DFT results

We ran LAK ΔSCF on r²SCAN geometries on a Zn atom (neighbours O at 1.94, 1.97 and 1.98 Å; H at 1.62 Å; nearest metal Ga at 2.91 Å; 1.62 Å from the defect) at interstitial H (charge -1; as H on metal; nearest metals Zn at 1.6 Å, Ga at 1.7 Å, Zn at 3.0 Å, Zn at 3.2 Å and Ga at 3.3 Å) in amorphous InGaZnO4 (a-InGaZnO4) (remark: not checked against measurements; a learned potential made the glass; usually not the lowest form at this charge; without the cell's charged background, about 0.2 eV higher per unit of positive charge) and found that its EB(Zn 2p) − ⟨EB(Zn 2p, defect-free film)⟩ is -0.06 eV.